Q: What does GGA-PBEsol give for ordered PbS<sub>0.25</sub>Se<sub>0.75</sub> (space group Imma)?
A: The volume is 27.6 Å³ per atom.